{"formula": "LaAlO3", "sg": "#74", "xc": "DFT (PBE)", "theoretical energy gap [eV]": 3.71, "experiment": "LaAlO3 (perovskite, R-3c): band gap 5.6 eV"}
{"formula": "PdNi", "sg": "#187", "case": "magnetic moments reversed on every other (0001) plane", "xc": "DFT (PBE)", "remark": "doubtful", "mean density of states in a window of roughly ±0.4 eV centred on E_F [states/eV per atom]": 1.872}